Calculated properties

ZrC (No. 225), vacancy-mediated Cd diffusion, substitutional on the Zr site, paired with V_Zr by optB86b-vdW on r2SCAN geometries (remark: not checked against measurements; an upper bound; a lower path may be missing; activation energies built on it missed their lab check) → barrier to long-range 3D migration 5.15 eV, energy of the highest solute–vacancy exchange transition state above the lowest-energy solute–vacancy pair 3.56 eV
ZrB2 (P6/mmm), Sb migration by the interstitial mechanism by PBEsol on r2SCAN geometries (remark: not checked against measurements) → in-plane migration barrier, (001) plane 3.38 eV, upper bound on the 3D migration barrier 5.88 eV, relative energy of the true interstitial configuration, referenced to the most stable configuration with the atom on a host site 3.80 eV, diffusion barrier between interstitial sites, excluding paths that rest on a host atom's site 2.31 eV
Hf (No. 194), migration of the Ni interstitial by optB86b-vdW on r2SCAN geometries (remark: not checked against measurements; a lower path may be missing; activation energies built on it missed their lab check) → diffusion barrier along [001] 0.38 eV, upper bound on the 3D migration barrier 0.40 eV
V2AlC (P63/mmc), W migration by the interstitial mechanism by RPBE on r2SCAN geometries (remark: not checked against measurements; a structure wasn't relaxed in its final electronic state) → in-plane migration barrier, (001) plane 1.03 eV, upper bound on the 3D migration barrier 4.38 eV, transition-state solution energy of W, highest saddle, vs. elemental bulk W 5.54 eV, relative energy of the true interstitial configuration, referenced to the most stable configuration with the atom on a host site 0.32 eV, diffusion barrier between interstitial sites, excluding paths that rest on a host atom's site 0.89 eV
Ta4N3 (No. 139), migration of the Ti interstitial, ordered-vacancy NaCl-type structure by optB86b-vdW on r2SCAN geometries (remark: not checked against measurements) → in-plane migration barrier, (001) plane 2.50 eV, barrier to long-range 3D migration 2.68 eV, transition-state solution energy of Ti, highest saddle, vs. elemental bulk Ti 8.99 eV
diffusion of the interstitial H along the Σ5 (210)[001] symmetric tilt grain boundary in diamond-cubic Si, charge 0 by DD-PBE0 (remark: not checked against measurements) → migration energy barrier in the [001] direction 0.35 eV
Ni2Si (No. 62), migration of the Co interstitial, cell setting with b < a < c by PBEsol on r2SCAN geometries (remark: not checked against measurements) → diffusion barrier along [010] 0.40 eV, barrier to long-range 3D migration 0.50 eV, transition-state solution energy of Co, highest saddle, vs. elemental bulk Co 3.80 eV, relative energy of the true interstitial configuration, referenced to the most stable configuration with the atom on a host site 0.12 eV, diffusion barrier between interstitial sites, excluding paths that rest on a host atom's site 0.55 eV
diffusion of the interstitial O along the (112)[1-10] symmetric tilt grain boundary in C11b WSi2 by RPBE (remark: not checked against measurements; some host atoms leave their sites in the lowest form) → migration energy barrier in the [1-10] direction 0.93 eV, migration energy barrier in the [11-1] direction 1.16 eV, excess migration barrier over bulk for the easiest direction 0.05 eV, migration barrier in the easiest direction minus the bulk's, plus the segregation energy -1.82 eV
the Si vacancy on Mo/Si-terminated C11b MoSi2(110), ideal cut by r²SCAN (remark: this method missed its lab check on pure metals' adatoms; this ideal face wouldn't be stable in equilibrium) → activation energy for migration along [-110] 0.63 eV, Em (⊥ [-110]) 0.71 eV
TaN (No. 189), migration of the Mg interstitial by optB86b-vdW on r2SCAN geometries (remark: not checked against measurements) → diffusion barrier along [001] 0.83 eV, barrier to long-range 3D migration 0.94 eV
zircon (ZrSiO4), migration of the Ge interstitial, path: the lowest for long-range travel along one line, charge 0 by GGA-PBEsol (remark: not checked against measurements) → migration energy barrier 0.26 eV
Ta (No. 229), vacancy-mediated Y diffusion, substitutional on the Ta site, paired with V_Ta by optB86b-vdW on r2SCAN geometries (remark: not checked against measurements) → barrier to long-range 3D migration 1.03 eV, energy of the highest solute–vacancy exchange transition state above the lowest-energy solute–vacancy pair 0.19 eV
diffusion of the interstitial C along the coincidence interface of RuAl(110) with Ta-terminated WC-type TaN(0001), near-coincidence 6:10 cell, rotated through 24.7°, TaN layer under 1.6% and -0.5% in-plane strain by GGA-PBEsol (remark: the same calculation in r2SCAN missed its lab check; an idealized interface) → migration energy barrier in the [001] direction 1.86 eV, migration energy barrier in the [1-10] direction 1.86 eV, excess migration barrier over bulk for the easiest direction 0.13 eV, migration barrier in the easiest direction minus the bulk's, plus the segregation energy -1.16 eV
RhSi (No. 62), vacancy-mediated Os diffusion, Rh sublattice, paired with V_Rh, lattice parameters b < a < c by RPBE on r2SCAN geometries (remark: not checked against measurements; activation energies built on it missed their lab check) → diffusion barrier along [010] 3.01 eV, upper bound on the migration barrier within the (001) plane 3.11 eV, upper bound on the 3D migration barrier 3.87 eV, energy of the highest solute–vacancy exchange transition state above the lowest-energy solute–vacancy pair 3.01 eV
Mo2C (No. 60), vacancy-mediated Ta diffusion, on the Mo site, paired with a V_Mo, axes a < c < b by optB86b-vdW on r2SCAN geometries (remark: not checked against measurements; activation energies built on it missed their lab check) → diffusion barrier along [100] 2.61 eV, upper bound on the 3D migration barrier 2.75 eV, energy of the highest solute–vacancy exchange transition state above the lowest-energy solute–vacancy pair 2.38 eV
diffusion of the Ni vacancy along the coincidence interface of Si-terminated NiSi2(111) with Ta-terminated WC-type TaN(0001), near-coincidence 7:12 cell, rotated through 10.9°, TaN layer under -1% and -1% in-plane strain by GGA-PBEsol (remark: the same calculation in r2SCAN missed its lab check; an idealized interface) → migration energy barrier in the [-101] direction 1.37 eV, migration energy barrier in the [1-21] direction 1.37 eV, excess migration barrier over bulk for the easiest direction -0.78 eV, migration barrier in the easiest direction minus the bulk's, plus the segregation energy -1.21 eV
TiTaN2 (No. 141), migration of the Cd interstitial, ordered alloy by RPBE on r2SCAN geometries (remark: not checked against measurements) → diffusion barrier along [100] 1.27 eV, barrier to long-range 3D migration 1.63 eV, transition-state solution energy of Cd, highest saddle, vs. elemental bulk Cd 12.94 eV, relative energy of the true interstitial configuration, referenced to the most stable configuration with the atom on a host site 0.30 eV, diffusion barrier between interstitial sites, excluding paths that rest on a host atom's site 1.32 eV
Ta2AlC (P63/mmc), Sn migration by the interstitial mechanism by optB86b-vdW on r2SCAN geometries (remark: not checked against measurements) → in-plane migration barrier, (001) plane 1.07 eV, upper bound on the 3D migration barrier 10.44 eV, transition-state solution energy of Sn, highest saddle, vs. elemental bulk Sn 3.75 eV
RuSi (No. 221), vacancy-mediated Sn diffusion, Sn substituting for Ru together with an Ru vacancy as the initial state, whose lowest-energy solute-vacancy complex places Sn on an Si site by RPBE on r2SCAN geometries (remark: not checked against measurements; an upper bound; activation energies built on it missed their lab check) → barrier to long-range 3D migration 3.06 eV, energy of the highest solute–vacancy exchange transition state above the lowest-energy solute–vacancy pair 1.13 eV
diffusion of the interstitial B along the Σ9 (221)[1-10] symmetric tilt grain boundary in CsCl-type NiAl by GGA-PBEsol (remark: not checked against measurements; some host atoms leave their sites in the lowest form) → migration energy barrier in the [1-10] direction 0.74 eV, migration energy barrier in the [11-4] direction 1.21 eV, excess migration barrier over bulk for the easiest direction 0.59 eV, migration barrier in the easiest direction minus the bulk's, plus the segregation energy -1.34 eV
MoC (No. 187), migration of the Ga interstitial by PBEsol on r2SCAN geometries (remark: not checked against measurements) → in-plane migration barrier, (001) plane 1.21 eV, upper bound on the 3D migration barrier 4.61 eV, transition-state solution energy of Ga, highest saddle, vs. elemental bulk Ga 8.25 eV
α-quartz GeO2 (P3121), Cl migration by the interstitial mechanism, path: the lowest for long-range travel along one line, charge +1 by HSE06 (remark: not checked against measurements) → migration energy barrier 0.81 eV, migration volume (positive if pressure raises the barrier) 11.3 Å³, ∂Em/∂ε_biax in the (001) plane, tensile strain positive -46 meV/%, minimum strain derivative of the migration barrier over orientations, uniaxial stress along [100] (tensile strain positive) -52 meV/%, maximum strain derivative of the migration barrier over orientations, uniaxial stress along [100] (tensile strain positive) 5 meV/%
Rh (No. 225), vacancy-mediated Sb diffusion, substitutional on the Rh site, paired with V_Rh by optB86b-vdW on r2SCAN geometries (remark: not checked against measurements) → barrier to long-range 3D migration 1.97 eV, energy of the highest solute–vacancy exchange transition state above the lowest-energy solute–vacancy pair 0.85 eV, Eb(solute–vacancy), with Eb > 0 for attraction 0.49 eV
diffusion of the pair of substitutional Mo and a vacancy on Al sites along the Σ5 (310)[001] symmetric tilt grain boundary in CsCl-type IrAl by RPBE (remark: not checked against measurements; not relaxed in its magnetic state) → migration energy barrier in the [001] direction 1.91 eV, excess migration barrier over bulk for the easiest direction -1.46 eV, migration barrier in the easiest direction minus the bulk's, plus the segregation energy -2.80 eV